First-principles data

HfSSe [P3m1, No. 156], substitutional Ga on the Hf site (Ga_{Hf}), 11.1% Ga-doped, under +1% (0001) epitaxial strain by DFT-PBE → calculated max. energy gap near E_F 0.398 eV, calculated energy of the lowest unoccupied state relative to the highest occupied state 0.000 eV
ordered WS1.25Se0.75 [Cm, No. 8] by DFT (LDA) → calculated bandgap 0.80 eV
ordered SnS1.5Se0.5 [C2/m, No. 12], two-dimensional structure, 1 monolayer by PBE+D3(BJ) → cleaving energy 0.32 J/m²
ThGe2 [Cmmm, No. 65] by DFT-r2SCAN → ΔH_f -0.68 eV per atom